First-principles data

Hf2Ba3K2O5ClF5 (P4mm)
functional: r²SCAN+rVV10
effective mass of electrons: 0.54 m0

SrO (P-3m1)
functional: revTPSS
net magnetic moment μ: 0.00 μB per atom

Ga4CoMg (Pmma)
functional: r²SCAN+rVV10
enthalpy of formation: -0.17 eV per atom

WTe (P63/m)
functional: r²SCAN+rVV10
compression modulus: 32 GPa